First-principles data

## 2H-silver aluminate
WC results
total energy with respect to the R-3m structure: -0.04 meV atom⁻¹

## ScInSe2 (space group P63/mmc), +1% biaxial strain in the (0001) plane
HSE06 hybrid DFT results
length of lattice vector a: 3.944 Å
lattice constant c: 15.36 Å
density ρ: 5.100 g/cm^3
average nearest-neighbor distance ⟨dNN⟩: 2.863 Å
shortest bond length from Sc to its first coordination sphere: 2.731 Å
distance from Sc to its farthest first-shell neighbor: 2.731 Å

## MgSc₃Pt₂ (space group P4/mmm, no. 123)
optB88-vdW results
V/N: 19.2 Å³/atom

## InPdF₃ (space group Pm-3m, no. 221)
HSE06 hybrid DFT results
V/N: 15.8 Å³/atom